Calculations on Cr₅Al (space group C2/m) with hybrid DFT (HSE06) yield an incompressibility of 245 GPa.

Calculations on ScTiFe2C (space group P4/mmm) (on the lattice of ScMnFe2C) with DFT (r2SCAN) yield a density of states N(E) averaged over approximately EF ± 0.2 eV of 0.616 states/eV per atom, a spin polarization near EF of -19.91 % and a largest atomic spin magnetic moment of 2.594 μB.

With PET-OMat-S (machine-learned potential), we obtain for HgMgSeTe (space group R3m) an elastic modulus C44 of 10.61 GPa, a ν (Hill average) of 0.350, a longitudinal sound speed in the polycrystalline material of 3.109 km s⁻¹, a transverse sound velocity vt of the polycrystalline aggregate of 1.493 km s⁻¹ and an elastic-constant Debye temperature TD of 156.7 K.

Calculations on CuNi₂Se₄ (space group C2/m) with DFT (r2SCAN) yield an average distance from the Ni site to its 6 nearest neighbors of 2.436 Å.

Calculations on Sc₄AsTeSe₃ (space group P1) (ordered variant in P1) with DFT-PBEsol yield an atomic volume of 22.5 Å³/atom.

Calculations on Ca₂Ir₃As₄ (space group P4mm) (at the lattice parameters of Ca₂Co₃As₄) with DFT (LDA) yield a density of states N(E) averaged over approximately EF ± 0.2 eV of 0.392 states/eV per atom.

With DFT (LDA), we obtain for Mo₃Fe₂ (space group P4/mmm) a density of states N(E) averaged over approximately EF ± 0.2 eV of 1.123 states/eV per atom, a spin polarization near EF of 29.47 % and a largest atomic spin magnetic moment of 1.629 μB.

Calculations on Mg₂Cu₃ZnO₆ (space group Pm) with r2SCAN+rVV10 yield a formation energy per atom of -1.64 eV atom⁻¹.

With DFT-PBEsol, we obtain for CsK₃S₂ (space group P4̄m2) (at the lattice parameters of CsRb₃S₂) a calculated minimum vertical band gap of 1.981 eV.

With DFT-PBEsol, we obtain for Sr6SiGeO2 (space group P4/mmm) a GH of 40.67 GPa, a Hill Young's modulus EH of 96.59 GPa, an elastic modulus C11 of 108.6 GPa, an elastic modulus C12 of 23.08 GPa, an elastic modulus C13 of 22.88 GPa and an elastic modulus C33 of 108.8 GPa.

Calculations on Ti₄Mo (space group I4/m) (uniaxial [100] strain of +1.5%) with DFT (r2SCAN) yield a density of states N(E) averaged over approximately EF ± 0.2 eV of 1.438 states/eV per atom, an elastic strain energy of -0.115 meV/atom and a stress along the uniaxial loading direction (positive for tension) of 0.838 GPa.

With DFT (r2SCAN), we obtain for Cd₄HgSeTe₄ (space group I4mm) (at the lattice parameters of Pb₄HgSeTe₄) a nearest-neighbor distance averaged over all atoms of 2.844 Å and an average distance from the Cd site to its 6 nearest neighbors of 3.148 Å.

Calculations on TaWS2Se2 (space group R3m) with rMS-RPBEl (remark: doubtful: it includes the strain energy of another functional's geometry) yield a formation energy per atom of -0.66 eV atom⁻¹.

With PET-MAD-S 1.6 (machine-learned potential), we obtain for Mg₄ZnSeTe₄ (space group Cm) an atomic volume of 31.1 Å³/atom.

Calculations on Au₈In₂SnPbSb₄ (space group Cmmm) ([100], [010] shear strain component = +3%) with DFT-PBEsol yield a density of states N(E) averaged over approximately EF ± 0.4 eV of 0.431 states/eV per atom, an elastic strain energy of -0.077 meV/atom and a shear stress component of -0.030 GPa.

With r2SCAN+D3(BJ), we obtain for C14H10 (space group P21) (at 6 GPa) a lowest optical phonon frequency at Γ (imaginary shown as negative) of 44.11 cm^-1.

Calculations on Ag₂MnSeO₆ (space group R3) (↑↑↓) with WC+U yield a total magnetic moment per atom of 0.10 μB/atom.

Calculations on K₂Ca₂SbBi (space group P4mm) with DFT-PBEsol yield a reciprocal of the direction-averaged inverse hole effective mass of 2.251 mₑ, a GH of 9.42 GPa, a Hill Young's modulus EH of 24.25 GPa, an elastic modulus C11 of 37.50 GPa and an elastic modulus C12 of 4.23 GPa.

With DFT (r2SCAN), we obtain for antiperovskite Co₃CuN an atomic volume of 10.3 Å³/atom.

With DFT (r2SCAN), we obtain for Nb₂Sn₃Te₁₀ (space group C2/m) a density of states N(E) averaged over approximately EF ± 0.4 eV of 0.466 states/eV per atom.

Calculations on Cr₄Zn₂CN (space group P3̄m1) with hybrid DFT (HSE06) yield a calculated electronic band gap of 0.00 eV.

Calculations on K₂AuCuSe₂ (space group C2/m) with SG4 yield a calculated minimum vertical band gap of 1.362 eV.

With hybrid DFT (HSE06), we obtain for Co2Al3 (space group I4/mmm) (at 4.5 GPa) a total magnetic moment per atom of 0.24 μB/atom.

With vdW-DF-cx, we obtain for PdNb₂Se₆ (space group C2/m) ((100) in-plane biaxial strain of -0.75%) a density of states N(E) averaged over approximately EF ± 0.2 eV of 0.537 states/eV per atom.